Within HSE06-D3(BJ)//r²SCAN+rVV10, the reaction Co* + 2 HCl(g) + 2 pyridine(g) → Co vacancy holding 2 H + CoCl2(py)2(g) (py = pyridine) at a top Co atom (originally bonded to 5 O) on bare CoO(100) (1.42 nm² cell) (remark: not checked against measurements; a structure isn't fully relaxed) is found to have an overall reaction energy per atom removed of -2.34 eV. Within r²SCAN+rVV10, the band of the bend of OH bonded to Hf and two La (the 2nd highest in wavenumber of 3 such; one mode per cell) at the reacting site after the step O-H* + HfCl4 → O-HfCl3* + HCl on hydroxyl-covered (0001) facet of hexagonal-phase La2O3 (10.0 OH/nm²) (A_cell = 1.2 nm²) (remark: not checked against measurements; one of several forms of this termination; the product may have lower forms) is found to have an infrared band strength per cell for out-of-plane polarisation of 12 km/mol. Within PBEsol on HSE06 geometries, the complex formed by a silicon-for-hafnium substitution and an interstitial copper atom in monoclinic hafnium oxide in No. 14 (charge 0, spin 1/2, about C1 symmetry, nucleus: Cu with 5 O at 2.02 to 2.23 Å, 1 Si at 2.16 Å and 2 Hf at 2.71 to 2.81 Å, part of the defect and with the most spin) (remark: transition-metal guests' couplings missed their lab check; much of the isotropic part may be the PAW potential's error; the orbital term is left out, and may be large) is found to have a ⁶³Cu isotropic hyperfine constant of 519 MHz. A C atom (in C4F3; bonded to 2 C, and to N of the surface) of reacted hexafluorobutadiene (split into 3 × F (on Al) and C4F3 (on Al and N)) on clean AlN(10-10) (adsorption density 1.08 nm⁻²) was studied in PBEsol ΔSCF on r²SCAN+rVV10 geometries (remark: not checked against measurements; other products may be lower; less sure, as electrons probably drifted into a level that the hole pulls down), where its ΔE_B(C 1s) relative to C(2 C, F) in gaseous C4F6 equals -2.79 eV. Within r²SCAN+rVV10, a 3-atom Pd cluster on bare rutile TiO2(110) (lowest heaped or upright form) (remark: depends on the slab's thickness) is found to have a shortest Pd-Pd bond length in the cluster of 2.46 angstrom, a nearest-neighbour distance to surface O of 2.21 angstrom, a net Bader charge of the cluster of 0.35 e, a cluster-projected net spin moment, Hirshfeld scheme of 0.0 μB and a cluster/support interaction energy with the isolated cluster kept at its adsorbed geometry (positive for attraction) of 3.19 eV. An In atom (bonded to 5 O; 3.03 Å from the defect) at an O vacancy holding two H (charge 0; as two H on metals; the missing O was bonded to 2 In and 2 Zn; nearest metals In at 2.1 Å, Zn at 2.3 Å, In at 2.4 Å, Zn at 2.6 Å and Zn at 3.7 Å) in a-InGaZnO (In:Ga:Zn = 5:1:3) was studied in r²SCAN (remark: not checked against measurements; a learned potential made the glass; with the core hole its sign may differ), where its initial-state indium 1s core-electron binding energy minus its mean value in the film without defects equals 0.25 eV and its In 1s binding energy shift without final-state effects, relative to the same atom in the absence of the defect equals 0.08 eV. Within transition-state theory with Eckart tunneling on ωB97M-V//ωB97X-D3(BJ), the vapor-phase conversion of Si(OCH3)4 and OH into Si(OCH2)(OCH3)3 and H2O by an abstraction mechanism (remark: overstated, as the saddle lies below the reactants) is found to have a log10(k_∞/k_coll) at 100 °C of -2.1, a log10(k_∞/k_coll) at 200 °C of -2.4, a log10(k_∞/k_coll) at 300 °C of -2.6 and a log10(k_∞/k_coll) at 400 °C of -2.7. cadmium-doped InAlP2 (P-4m2) containing 3.4×10²⁰ cm⁻³ of substitutional Cd_In (3.12% of that sublattice) (chemically ordered alloy, periodic neutral impurities, r2SCAN lattice of the undoped host, spin-orbit coupling neglected) was studied in TASK on r²SCAN geometries (remark: not checked against measurements), where its valence-band shift ΔE_v relative to the undoped crystal, aligned at the host cores equals 0.076 eV, its remaining spectral weight at the top of the valence band equals 88 %, its Cd contribution to the valence band maximum equals 3.5 %, its shift of the conduction band minimum on doping, referenced to the host atomic cores equals 0.030 eV, its band-unfolding weight of the CBM state equals 99 % and its CBM weight on Cd equals 0.6 %. Ti diffusion along the fcc Rh Σ3[1-10](112) STGB was studied in r²SCAN (remark: this method missed its lab check), where its energy change on segregation from the lowest-energy site in bulk Rh (negative if energetically favourable) equals -0.09 eV. the reaction Al(iPr-amd)I2* → Al(iPr-amd)I* + I* on Al/Cu-terminated θ-CuAl2(101) (iPr-amd: N,N'-diisopropylacetamidinate) was studied in optB88-vdW//rev-vdW-DF2 (remark: the same calculation in rev-vdW-DF2 missed its lab check), where its E_TS − E_IS, with the adsorbed reactant as initial state equals 0.07 eV and its transition-state energy referenced to the vapor-phase reactant equals -1.38 eV. Within rev-vdW-DF2, the band of the O-H stretch of OH bonded to Si (one mode per cell) at the reacting site after the step H2O(g) → OH* + H* (at the two atoms of one dimer (bare Si and bare Ge)) on clean Si(001)-(2×1) surface (A_cell = 2.4 nm²) (remark: not checked against measurements; the product may have lower forms) is found to have an infrared band strength per cell for out-of-plane polarisation of 12 km/mol. Within ωB97M-V/SMD//B3LYP-D4, TS1 for aqueous H2O2 oxidation of the Ge-Si bond in the SiGe cluster Ge(SiH3)(OH)2-SiH3 (6 further explicit waters, etchant at 1 mol/L, multistep oxidation; at this point: Si-O forms and 2 H transfers) is found to have a Ge-Si WBO (bond to leaving group) of 0.89, an intrinsic atomic orbital partial charge on the central germanium atom of 0.78 e and a leaving-silicon IAO charge of 0.57 e. C on Si's site next to Mg on Si's site in 4H-SiC in P63mc (4H polytype, charge -1, spin 1/2, on the quasi-cubic site of Si and the quasi-cubic site of Si, about C1 symmetry, nucleus: Si with 4 C at 1.87 to 1.92 Å, 4.29 Å from the atom with the most spin) was studied in HSE06, where its atomic spin population (Voronoi partitioning) equals 0.013 electrons, its N_s↑ − N_s↓ in the atom's PAW sphere equals 0.001 electrons, its N_p↑ − N_p↓ in the atom's PAW sphere equals 0.008 electrons and its d-projected spin magnetization within the atom's PAW sphere equals 0.002 electrons. Within DD-RSH-CAM, a fluorine-for-oxygen substitution in body-centered tetragonal niobium dioxide in No. 88 (site 16f (3 × Nb, mean bond length 2.08 Å)) is found to have a nearest-neighbor F-Nb distance (charge state +1) of 2.12 angstrom, a distance of the F atom from the lattice site, charge +1 of 0.03 angstrom, a nearest-neighbor F-Nb distance (charge state 0) of 2.14 angstrom and a distance of the F atom from the lattice site, charge 0 of 0.08 angstrom. Mn solute in zirconium diboride in No. 191 (chemical potentials bounded by the elemental phases or spontaneous vacancy formation, competing compounds not considered) was studied in RPBE on r²SCAN geometries (remark: the same calculation in r2SCAN missed its lab check; may not be converged with the cell's size; this route is in doubt), where its equilibrium activation energy Q for diffusion via Zr vacancies in the Zr-rich limit, measured from its lowest-energy site equals 9.82 eV and its activation energy for Zr-vacancy-mediated diffusion at equilibrium under B-rich conditions, referenced to the most stable site equals 6.83 eV. The reaction SiH4(g) → SiH3* + H* (dissociative adsorption) at the two atoms of one dimer (bare Ge and bare Ge) on clean Ge/Si(001)-(2×1) surface with three Ge layers on top (lateral cell area of 2.36 nm²) was studied in HSE06-D3(BJ)//r²SCAN+rVV10 (remark: r2SCAN+rVV10 missed its lab check on barriers), where its activation energy from the adsorbed state equals 0.80 eV, its E_TS relative to separated reactants equals 0.27 eV, its reverse activation barrier E_a(rev) equals 1.85 eV and its overall kinetic barrier (largest cumulative energy climb between any state and a later one) equals 0.80 eV. Within HSE06 on r²SCAN geometries, an O atom (bonded to 1 In and 2 Ga; 3.81 Å from the defect) at an O vacancy (charge +2; the missing O was bonded to 2 In and 1 Ga; nearest metals Ga at 2.0 Å, In at 2.4 Å, In at 2.4 Å, Zn at 3.1 Å and Ga at 3.3 Å) in a-InGaZnO (In:Ga:Zn = 2:1:2) (remark: such values missed their lab check; a learned potential made the glass) is found to have a NQCC C_Q for ¹⁷O of 5.95 MHz. a shorted capacitor of polar (Pca21) Hf0.5Zr0.5O2 (001) between Mo(110) electrodes (8 cation planes thick, ordered alloy, bcc Mo strained to fit the film, abrupt single-domain model, polarization counted from cubic fluorite, with Pt in place of the metal of the electrode's first plane at its top interface, polarized toward the top interface, planes counted from the interface that the polarization points away from) was studied in r²SCAN+rVV10 (remark: not checked against measurements; an electrode reconstructed), where its DOS at the Fermi level in cation layer 7 equals 0.0044 per eV per cation and its DOS at the Fermi level in cation layer 8 equals 0.098 per eV per cation. a free-standing (101) film of 6 cation layers cut from anatase (I41/amd) TiO2 (2×1 cell, bare, doped with 2 Dy for Ti and 1 O vacancy per 39 Å² cell, dopants in the outermost cation layer) was studied in LDA on r²SCAN+rVV10 geometries (remark: not checked against measurements), where its solution energy (taking up bixbyite Dy2O3 and giving off rutile TiO2) equals 0.760 eV per Dy and its doping-induced change in the vacuum level difference (dopant-side surface minus opposite surface) equals -1.18 eV. Within transition-state theory with Eckart tunneling on ωB97M-V//ωB97X-D3(BJ), the gas-phase oxidative addition Ir(EtCp)(CO) + CH4 → IrH(EtCp)(CH3)(CO) (remark: this method missed its lab check on rates; needs a change of spin, so may be far slower; may be far slower at low pressure; a path in another spin may be far faster; strong spin-orbit coupling is left out) is found to have a log10 of the high-pressure-limit rate constant (cm³ molecule⁻¹ s⁻¹) for the triplet pathway at 100 °C of -33.0, a log10 of the high-pressure-limit rate constant (cm³ molecule⁻¹ s⁻¹) for the triplet pathway at 200 °C of -28.7, a log10 of the high-pressure-limit rate constant (cm³ molecule⁻¹ s⁻¹) for the triplet pathway at 300 °C of -25.8 and a log10 of the high-pressure-limit rate constant (cm³ molecule⁻¹ s⁻¹) for the triplet pathway at 400 °C of -23.7. Within r²SCAN + T-matrix and Boltzmann transport, chromium at a substitutional site in carbon in No. 227 (defect charge -1, spin moment 1 μ_B, 1×10²⁰ defects per cm³, phonon-electron scattering not included) (remark: this method missed its lab check on dopants that give free carriers; leaves out scattering by the defect's spin or reorientation; rough, as its electronic state depends on the k-points) is found to have an average inverse relaxation time for phonon-defect scattering at 4 THz of 1.3 ns⁻¹, an average inverse relaxation time for phonon-defect scattering at 6 THz of 22 ns⁻¹, an average inverse relaxation time for phonon-defect scattering at 8 THz of 580 ns⁻¹, an average inverse relaxation time for phonon-defect scattering at 12 THz of 76 ns⁻¹, an average inverse relaxation time for phonon-defect scattering at 16 THz of 150 ns⁻¹ and an average inverse relaxation time for phonon-defect scattering at 24 THz of 110 ns⁻¹. Si on Al's site next to interstitial O in alpha-Al2O3 in R-3c (charge 0, spin 1/2, about C1 symmetry, nucleus: O with 3 Al at 1.83 to 1.94 Å and 1 O at 1.89 Å, 1.89 Å from the atom with the most spin) was studied in r²SCAN on HSE06 geometries (remark: this charge is never the stable one; in a test radical the isotropic part was over 25% off the all-electron value), where its ¹⁷O A_iso equals -86.7 MHz and its uniaxial hyperfine constant b of the oxygen-17 nucleus (A∥ = a + 2b) equals -79.9 MHz. One impact of a neutral 25 eV H atom on rearranged form of bare β-Si3N4(0001) (incident along the normal, on a line that passes 1.78 Å from N 0.8 Å below the top and 0.46 Å from Si 1.9 Å below the top, slab at 0 K, at the moment of the greatest force on the projectile) was studied in RPBE on r²SCAN geometries (remark: not checked against measurements; one trajectory, not a mean), where its E_pot − E_pot(slab at rest, projectile at ∞) equals 16.75 eV. the gas-phase dissociative electron attachment e⁻ + HiPr-fmd → (CH3)2CHNHCHNC(CH3)2 + H⁻ (parent molecule: N,N'-diisopropylformamidine) was studied in CCSD(T)//ωB97X-D3(BJ) (remark: not checked against measurements), where its thermodynamic threshold (T = 0 K) equals 2.97 eV.